Simulation summary

We ran optB88-vdW on zinc-blende SiGe (-1.6% biaxial strain parallel to (001)) and found that its energy relative to the unstrained cell is 5.230 meV/atom and its mean in-plane stress, positive in tension is -2.421 GPa.
We ran PBEsol+SOC on YAlN₂ (space group P-6m2) (remark: doubtful) and found that its hole mass (harmonic mean over directions) is 0.947 m_e.
When In₃Ga₂P₅ (space group R3m) (-1.5% uniaxial strain parallel to [11-20]) is calculated with PET-OMat-S (machine-learned potential), the energy relative to the unstrained cell is 1.683 meV/atom and the uniaxial stress, positive in tension is -1.471 GPa.
When B3PAsSb (space group P3m1) is calculated with r²SCAN, the hole mass (harmonic mean over directions) is 0.252 m_e.